At the DD-r2SCANH level, Hf₃GeO₈ (Pmmm) shows a calculated band gap of 4.26 eV.
According to RS-DDH, RbNa2SbO4 (I-42m) has a calculated band gap of 6.20 eV.